Simulation summary

[DFT (r2SCAN)] GaSb [F-43m], in shear on (001) along [110], other stresses relaxed: strain along the plane normal under 1.4% shear = 0.0 %, strain along the plane normal under 3.5% shear = 0.1 %, strain along the plane normal under 7% shear = 0.5 %, strain along the plane normal under 10.5% shear = 1.0 %, strain along the plane normal under 14% shear = 1.7 %, strain along the plane normal under 17.5% shear = 2.5 %
[DFT (r2SCAN)] tetragonal molybdenum silicide (Mo5Si3) [I4/mcm, tetragonal], structure type W5Si3, shear plane (110), shear direction [001], other σij = 0: strain along the plane normal under 21% shear = 2.5 %, strain along the plane normal under 24.5% shear = 3.6 %, strain along the plane normal under 26.3% shear = 4.2 %, strain along the plane normal under 28% shear = 4.8 %, strain along the plane normal under 28.9% shear = 5.3 %
[DFT (r2SCAN)] cubic BAs [F-43m, cubic], pure shear stress on the (110) plane in the [001] direction: strain along the plane normal under 1.4% shear = 0.0 %, strain along the plane normal under 3.5% shear = 0.0 %, strain along the plane normal under 7% shear = 0.2 %, strain along the plane normal under 10.5% shear = 0.4 %, strain along the plane normal under 14% shear = 0.8 %, strain along the plane normal under 17.5% shear = 1.4 %
[DFT (r2SCAN)] PtSi [Pnma], MnP-type structure, axes b < a < c, in shear on (101) along [010], other stresses relaxed (remark: in r2SCAN the structure is unstable, or nearly so, even before it's strained): strain along the plane normal under 15.4% shear = 0.9 %, strain along the plane normal under 17.5% shear = 1.7 %, strain along the plane normal under 21% shear = 5.9 %
[DFT (r2SCAN)] NiAl3 [Pnma], cementite-type structure, axes c < a < b, in shear on (010) along [100], other stresses relaxed: strain along the plane normal under 1.4% shear = 0.0 %, strain along the plane normal under 3.5% shear = 0.0 %, strain along the plane normal under 7% shear = 0.0 %, strain along the plane normal under 10.5% shear = 0.0 %, strain along the plane normal under 14% shear = 0.2 %, strain along the plane normal under 17.5% shear = 0.8 %
[DFT (r2SCAN)] cubic W [Pm-3n, cubic], A15, [110](001) shear, all other σij = 0: strain along the plane normal under 1.4% shear = 0.0 %, strain along the plane normal under 3.5% shear = 0.0 %, strain along the plane normal under 7% shear = 0.1 %, strain along the plane normal under 10.5% shear = 0.2 %, strain along the plane normal under 14% shear = 0.4 %, strain along the plane normal under 17.5% shear = 0.6 %
[DFT (r2SCAN)] cubic cadmium telluride (CdTe) [F-43m, cubic], pure shear stress on the (110) plane in the [001] direction: strain along the plane normal under 1.4% shear = 0.0 %, strain along the plane normal under 3.5% shear = 0.0 %, strain along the plane normal under 7% shear = 0.0 %, strain along the plane normal under 10.5% shear = 0.1 %, strain along the plane normal under 14% shear = 0.1 %, strain along the plane normal under 17.5% shear = 0.4 %
[DFT (r2SCAN)] cubic aluminum phosphide (AlP) [F-43m, cubic], pure shear stress on the (111) plane in the [11-2] direction: strain along the plane normal under 21% shear = -0.4 %, strain along the plane normal under 24.5% shear = -0.6 %, strain along the plane normal under 28% shear = -0.9 %, strain along the plane normal under 31.5% shear = -1.3 %, strain along the plane normal under 35% shear = -1.7 %, strain along the plane normal under 38.5% shear = -2.1 %
[DFT (r2SCAN)] cubic calcium oxide (CaO) [Fm-3m, cubic], pure shear stress on the (111) plane in the [11-2] direction (remark: past the first instability in r2SCAN): strain along the plane normal under 21% shear = 3.8 %, strain along the plane normal under 24.5% shear = 5.0 %, strain along the plane normal under 28% shear = 6.2 %, strain along the plane normal under 31.5% shear = 7.6 %, strain along the plane normal under 35% shear = 8.8 %, strain along the plane normal under 38.5% shear = 10.2 %
[DFT (r2SCAN)] TaAl3 [I4/mmm], D022 structure, under a constant hydrostatic pressure of 4 GPa, in shear on (001) along [010], other stresses relaxed, stress and strain counted from the hydrostatic state: strain along the plane normal under 1.4% shear = 0.0 %, strain along the plane normal under 3.5% shear = 0.1 %, strain along the plane normal under 7% shear = 0.4 %, strain along the plane normal under 10.5% shear = 1.0 %, strain along the plane normal under 14% shear = 1.7 %, strain along the plane normal under 17.5% shear = 2.5 %
[DFT (r2SCAN)] monoclinic zirconium oxide (ZrO2) [P21/c, monoclinic], shear along [001] on (110) with the remaining stresses relaxed, baddeleyite cell with a < b < c and β = 99°: strain along the plane normal under 1.4% shear = 0.0 %, strain along the plane normal under 3.5% shear = 0.1 %, strain along the plane normal under 7% shear = 0.2 %, strain along the plane normal under 8.8% shear = 0.2 %, strain along the plane normal under 10.5% shear = 0.3 %, strain along the plane normal under 12.2% shear = 0.4 %
[DFT (r2SCAN)] Rh2Si [Pnma], Co2Si-type structure, axes b < a < c, in shear on (010) along [100], other stresses relaxed: strain along the plane normal under 15.8% shear = 4.7 %, strain along the plane normal under 17.5% shear = 5.8 %